Computed values

Task: estimate the r²SCAN+U result for BiCoO(AsO₄) (P1̄, #2) (at 300 K).
Answer: frequency below which heat is carried (50%) 38 cm-1 and frequency below which heat is carried (90%) 134 cm-1

Task: estimate the DFT-r2SCAN result for B-Nb2O5 (C2/c).
Answer: rms displacement at 298 K (Nb, a) 0.065 Å, rms displacement at 298 K (Nb, b) 0.063 Å, rms displacement at 298 K (Nb, c) 0.061 Å, rms displacement at 298 K (O, a) 0.080 Å, rms displacement at 298 K (O, b) 0.081 Å and rms displacement at 298 K (O, c) 0.083 Å

Q: What does HSE06 + SOC give for mobile electrons in GST-124 (GeSb₂Te₄) (Pbam, #55)?
A: The Seebeck coefficient at 600 K (doping 1e+18 per cm³) is -150 μV/K, the Seebeck coefficient at 600 K (doping 1e+19 per cm³) is -318 μV/K, the Seebeck coefficient at 600 K (doping 1e+20 per cm³) is -170 μV/K and the Seebeck coefficient at 600 K (doping 1e+21 per cm³) is -68 μV/K.

Q: What does r²SCAN+U give for nickel(II) chromate (NiCrO₄) (Cmcm, #63) (at 600 K)?
A: The frequency below which heat is carried (50%) is 83 cm-1 and the frequency below which heat is carried (90%) is 194 cm-1.

Task: estimate the r²SCAN + SOC result for holes in the valence band of SrSnSi₃O₉ (P6̄c2, #188).
Answer: Seebeck coefficient at 900 K (doping 1e+18 per cm³) 792 μV/K, Seebeck coefficient at 900 K (doping 1e+19 per cm³) 594 μV/K, Seebeck coefficient at 900 K (doping 1e+20 per cm³) 395 μV/K and Seebeck coefficient at 900 K (doping 1e+21 per cm³) 196 μV/K

Task: estimate the DFT-r2SCAN result for Pd2Sc2O7 (Fd-3m) (at 300 K).
Answer: frequency below which heat is carried in 100 nm grains (50%) 99 cm-1 and frequency below which heat is carried in 100 nm grains (90%) 250 cm-1

Q: What does r²SCAN+U give for GaMoO3 (C2/c) (at 600 K)?
A: The lattice thermal conductivity within one 100 nm grain (a) is 5.0 W/(m K), the lattice thermal conductivity within one 100 nm grain (b) is 3.9 W/(m K) and the lattice thermal conductivity within one 100 nm grain (c) is 5.2 W/(m K).

Q: What does DFT-r2SCAN give for LiLa(CO₃)₂ (C2/c, #15)?
A: The vibrational free energy (50 K) is 104 meV/atom, the vibrational free energy (100 K) is 103 meV/atom, the vibrational free energy (200 K) is 95 meV/atom, the vibrational free energy (298 K) is 81 meV/atom, the vibrational free energy (600 K) is 7 meV/atom and the vibrational free energy (1000 K) is -140 meV/atom.

Q: What does r²SCAN + SOC give for BeZnSn2As4 (I-4) (remark: The undoped crystal's own electrons and holes change the coefficient by 10 μV/K or more up to 10¹⁸ per cm³ at 900 K, and the second set's often at heavier doping and lower temperature too. Those values hang on the gap, and on giving electrons and holes the same relaxation time. r2SCAN usually makes a gap too narrow. HSE06 gives these bands a gap of 1.09 eV)?
A: The undoped Seebeck coefficient (600 K) is -275 μV/K and the undoped Seebeck coefficient (900 K) is -146 μV/K.

Task: estimate the HSE06 + SOC result for cadmium(II) selenide (CdSe) (R3m, #160).
Answer: undoped conductivity over relaxation time (900 K) 0.00067 ×10¹⁸ per Ω m s

Task: estimate the DFT-r2SCAN result for lithium gallium rhodium oxide (LiGaRh₄O₈) (F4̄3m, #216) (at 600 K).
Answer: cubic forces at classical thermal displacements percent of harmonic 21, four phonon percent of heat carrying phonons scattering 6 and tunnelling percent of conductivity 2

Q: What does HSE06 + SOC give for holes in the valence band of intermetallic Li₂IrIn (F4̄3m, #216)?
A: The Seebeck coefficient at 300 K (doping 1e+18 per cm³) is -4 μV/K, the Seebeck coefficient at 300 K (doping 1e+19 per cm³) is -4 μV/K, the Seebeck coefficient at 300 K (doping 1e+20 per cm³) is -4 μV/K and the Seebeck coefficient at 300 K (doping 1e+21 per cm³) is -4 μV/K.

Task: estimate the HSE06 + SOC result for holes in 1T-TiS2 (P-3m1).
Answer: Seebeck coefficient at 300 K (doping 1e+18 per cm³) 417 μV/K, Seebeck coefficient at 300 K (doping 1e+19 per cm³) 232 μV/K, Seebeck coefficient at 300 K (doping 1e+20 per cm³) 106 μV/K and Seebeck coefficient at 300 K (doping 1e+21 per cm³) 42 μV/K

Q: What does DFT-r2SCAN give for rhombohedral zinc chloroborate boracite?
A: The largest shear thickness coupling k2 is 1.9 %, the largest clamped film e31f is 0.49 C/m² and the largest harvesting figure is 3.2 GPa.

Q: What does DFT-r2SCAN give for sodium manganese phosphide (NaMnP) (P4/nmm, #129) (at 600 K)?
A: The cubic forces at classical thermal displacements percent of harmonic is 27, the four phonon percent of heat carrying phonons scattering is 14 and the tunnelling percent of conductivity is 6.

Task: estimate the DFT-r2SCAN result for intermetallic CaYRh₂Zn (Imm2, #44) (at 300 K) (remark: metallic, and in good metals electrons carry most of the heat; the lattice part leaves out scattering by electrons, so may be too high).
Answer: lattice thermal conductivity 3.3 W/(m K), isotopically pure lattice thermal conductivity 3.3 W/(m K), lattice thermal conductivity in 100 nm grains 2.5 W/(m K), lattice thermal diffusivity 1.6 mm²/s, isochoric heat capacity 2.01 MJ/(m³ K) and heat capacity weighted anharmonic linewidth percent of frequency 1.5